DFT results

Formula; Space group; Case; Method; Remark; Result
amorphous Al2O3 with 7.2 OH/nm²; -; "MoO2Cl2 adsorbed on a full inhibitor layer of hexanethiol (bound by HexSH + OH* → C6H13S* + H2O; 4.5 per nm²), at a gas pressure of 10 Pa, in a 1.11 nm² simulation cell"; transition-state theory on optB88-vdW//r2SCAN+rVV10; "not checked against measurements; one patch of a glass that a learned potential made; the slab has a lower form; with estimated vibrations"; log10 of the equilibrium fractional coverage by the intact molecule at 400 °C, ignoring reactions -10.5
a-InGaZnO4; -; "In atom (bonded to 6 O; 3.03 Å from the defect) at interstitial H (charge +1; as a hydroxyl; nearest metals In at 2.4 Å, In at 2.6 Å, Ga at 2.9 Å, In at 3.0 Å and Ga at 3.1 Å)"; LAK on r2SCAN geometries; "such values missed their lab check, which had only other elements; a learned potential made the glass"; ¹¹⁵In NMR quadrupolar coupling parameter C_Q 95 MHz
missing O atom with H added, near the boundary of amorphous Al2O3 on amorphous InGaZnO4; -; in the amorphous Al2O3, 5.1 Å away from interface 1; HISS; "one site in one model; the passivant doesn't stay bonded at the defect; the same calculation in HSE06 missed its lab check"; Et − Ev (+3/+1), a-InGaZnO4 3.25 eV
Hf2Ni2Sn; P4/mbm, No. 127; geometry optimized at the r²SCAN level; r2SCAN + Boltzmann transport with a constant relaxation time; "this method missed its lab check on Hall coefficients for a constant mean free path; so anisotropic that a polycrystal's value can lie far from the mean"; "weak-field ordinary Hall coefficient at 295 K with the magnetic field along the a axis 1.28 ×10⁻¹⁰ m³/C; initial slope dρ_H/dB of the ordinary Hall resistivity at 295 K for B ∥ c (negative if electron-like) 3.92 ×10⁻¹⁰ m³/C; ordinary Hall effect (OHE) coefficient averaged over orientations at 295 K (weak field, negative for electrons) 2.16 ×10⁻¹⁰ m³/C"
Cu2Al3; P-3m1, No. 164; -; RPBE; not checked against measurements; "Schottky formation energy per f.u. (isolated vacancies) 1.28 eV; antisite pair formation energy (non-interacting defects) 1.35 eV; EFP(Cu) for a non-interacting vacancy and interstitial 0.51 eV; EFP(Al) for a non-interacting vacancy and interstitial 1.48 eV"
Si dangling bond back-bonded to two Si and one O near the interface of the HfO2/SiO2/Si(001) stack; -; 0.5 Å into the Si from interface 4, the lower (001) face of Si against SiO2, total charge 0, reaction: Si-H + H2S → Si-SH + H2; RPBE; "one path at one site in one model; not checked against measurements"; forward energy barrier 1.49 eV
gas-phase dissociative ionization e⁻ + TiCl2(OEt) → TiCl2 + OEt⁺ (rearranged) + 2 e⁻; -; -; PBE0-D3(BJ)//ωB97X-D3(BJ); not checked against measurements; thermodynamic energy threshold E_thr at 0 K 10.80 eV
P–Sb pair (neutral atoms, isolated); -; lowest-energy state found, with respect to the isolated atoms; scalar-relativistic Hartree-Fock; not checked against measurements; "pair potential V(r) at r = 1.3 Å 40.36 eV; pair potential V(r) at r = 1.4 Å 26.86 eV; pair potential V(r) at r = 1.5 Å 17.26 eV; pair potential V(r) at r = 1.6 Å 10.55 eV; pair potential V(r) at r = 1.8 Å 3.038 eV; pair potential V(r) at r = 2 Å 0.171 eV"
YAG (Y3Al5O12); Ia-3d; Na on Y's site, with the pure elements as reservoirs; rev-vdW-DF2 with HSE06 band edges; not checked against measurements; "ΔHf (EF = E_VBM + Eg/2) 6.40 eV; preferred defect charge q with the electron chemical potential at mid-gap -2 e"
a-InGaZnO (In:Ga:Zn = 1:3:2); -; "O atom (neighbours Ga at 1.84 Å (which has 4 O), In at 2.03 Å (5 O), Zn at 2.13 Å (5 O); 2.58 Å from the defect) at interstitial H (charge -1; as H on metal; nearest metals Zn at 1.7 Å, In at 1.8 Å, Ga at 2.8 Å, In at 3.2 Å and Zn at 3.2 Å)"; HSE06 on r2SCAN geometries; "such values missed their lab check; a learned potential made the glass; the structure isn't a minimum in HSE06; usually not the lowest form at this charge"; "¹⁷O quadrupolar coupling constant C_Q 2.86 MHz; η (EFG) 0.81"
a-InGaZnO (In:Ga:Zn = 2:1:1); -; O atom (bonded to 1 Ga and 2 Zn at 1.81 to 1.91 Å), quenched, defect-free, sample ID 7; LAK on r2SCAN geometries; "such values missed their lab check; a learned potential made the glass"; ¹⁷O quadrupolar coupling constant C_Q 4.40 MHz
interstitial H near the interface of amorphous HfO2 on amorphous Al2O3; -; 0.8 Å into the amorphous Al2O3 from interface 2, bonded to 1 O at charge +1, bonded to 2 Hf at charge -1; TASK; "one site in one model; not converged with the cell's size; its depth differs with its charge; the same calculation in HSE06 missed its lab check"; Et − Ev (+1/-1), a-HfO2 2.88 eV
amorphous SiO2 with 4.1 OH/nm²; -; "reaction BuSH → SBu* + H* (by S-H scission, opening one of the surface's Si-O bonds; BuSH = butanethiol), at a gas pressure of 10 Pa, in a 1.45 nm² simulation cell"; transition-state theory on ωB97M-V//r2SCAN+rVV10; "r2SCAN+rVV10 missed its lab check on sticking probabilities; a lower path may exist; one patch of a glass that a learned potential made; the product can fall back, so it assumes a further step that takes 1 s; the slab has a lower form; with estimated vibrations"; "log10 of the net rate per site in s⁻¹ at 150 °C, ignoring competing reactions -11.9; log10 of the net rate per site in s⁻¹ at 250 °C, ignoring competing reactions -12.3; log10 of the net rate per site in s⁻¹ at 350 °C, ignoring competing reactions -12.7; log10 of the net rate per site in s⁻¹ at 450 °C, ignoring competing reactions -12.9"
Y3Pd2; R-3, No. 148; geometry optimized at the r²SCAN level; HSE06 + Boltzmann transport with a constant mean free path; "the same calculation in r2SCAN missed its lab check; a lower, magnetic state may exist"; "Hall carrier concentration nH at 295 K (from the magnitude of the mean RH) 8.70 ×10²² cm⁻³; Hall mobility at 295 K divided by the mean free path in nm 0.250 cm² V⁻¹ s⁻¹"
w-AlN with 6.25% Zr and 2.08% compensating vacancies on the cation sublattice; -; fully relaxed Al44Zr3N48 supercell, one special quasi-random structure; DFT (LDA); -; "static dielectric tensor component ε11 = ε22 at constant strain (3 ∥ c) 8.69; ε33^S (static) 12.25"
TiN(100) (clean surface); -; "reaction WCl5 → WCl4* + Cl* at a full inhibitor layer of acetylacetone (enol) (bound by Hacac → C5H7O2* + ½ H2; 3.4 per nm²), less one molecule per cell,, 1.78 nm² supercell"; optB88-vdW//r2SCAN+rVV10; "not checked against measurements; its electronic state is in doubt"; reaction energy from the separated reactants to the adsorbed products -3.82 eV
transition state of the gas-phase abstraction Ir(MeCp)(chd) + NH2 → Ir(cyclo[C(CH2)CHCHCHCH])(chd) + NH3; -; "doublet path; chd: 1,3-cyclohexadiene"; ωB97X-D3(BJ); -; "imag. freq. (abs. value) 1811 cm-1; Hirshfeld partial charge summed over the first reactant's atoms 0.07 e; summed atomic spin populations Σρ_spin of the reactant 1 fragment 0.45"
Si4O5N2 (amorphous); -; one Xe atom, at one cell's bottleneck, in a ring of 6 Si, 3 N and 3 O atoms, centred 1.94 Å from the nearest atom of the undisturbed glass, closest contact Xe to Si 2.79 Å, at the transition state; r2SCAN+rVV10; a learned potential made the glass; "maximum guest harmonic frequency in the frozen-host approximation 180 cm-1; 2nd highest harmonic eigenfrequency of the guest with the glass immobilised 170 cm-1"
SrZn5; Pnma, No. 62; relaxed using the r2SCAN functional, b the shortest axis and a the longest; r2SCAN + Boltzmann transport with a constant mean free path; this method missed its lab check; "Hall carrier concentration nH at 295 K (from the magnitude of the mean RH) 1.74 ×10²² cm⁻³; Hall mobility at 295 K divided by the mean free path in nm 1.82 cm² V⁻¹ s⁻¹"
Si(100)-p(2×2) (clean, buckled dimers); -; O atom (bonded to H and O) of intact adsorbed H2O2, areal coverage of 0.85 per square nanometer; HSE06 ΔSCF on r2SCAN+rVV10 geometries; "at best metastable, as a reacted form is lower; less sure, as electrons probably drifted into a level that the hole pulls down"; EB(O 1s) (adsorbate-free surface E_vac = 0, calibrated to one experimental line) 537.90 eV
GaAs (F-43m) with S on 1.56% of the As sites (3.4×10²⁰ cm⁻³); -; periodic array of neutral dopants, at the undoped r2SCAN lattice, no spin-orbit coupling; LAK on r2SCAN geometries; "the same calculation in HSE06 missed its lab check; the sampled k-points may miss some valleys"; "electron optical mass 0.193 mₑ; plasma energy Ep without background dielectric screening 1.56 eV"
gaseous GeMe3(SMe)⁺; -; doublet, cation of: (methanethiolato)trimethylgermane; ωB97X-D3(BJ); -; "Hirshfeld charge of the germanium atom 0.46 e; Hirshfeld partial charge on each Me ligand 0.02 e; Hirshfeld charge on the methanethiolato ligand 0.49 e; spin population (Hirshfeld) of the germanium atom 0.02; Hirshfeld ρs per Me ligand 0.02; Hirshfeld spin population on the methanethiolato ligand 0.94"
diamond (carbon); -; Ir_C, +1 charge state, 1 × 10²⁰ defects per cm³, excluding phonon scattering by free carriers; r2SCAN + T-matrix and Boltzmann transport; this method missed its lab check on dopants that give free carriers; "lattice thermal conductivity reduction at 300 K 80 %; 300 K thermal resistivity rise due to defects 1.7 m K/kW"
tetragonal barium titanate; -; Cu_Ba; DD-RSH-CAM; "the perfect host is probably unstable at 0 K; this method missed its lab check on levels"; "zero-phonon line energy E_ZPL for capture of an electron by the defect with charge +1 3.60 eV; dFC (electron capture, initial charge state +1) 1.08 eV; average vibrational quantum for electron capture by a centre of charge +1 75 meV; lower bound on the Huang–Rhys factor S for electron capture in charge state +1 14.4; classical barrier for electron capture by multiphonon emission at a center of charge +1 1.47 eV; free-to-bound emission peak (radiative electron capture, initial q = +1) 2.52 eV"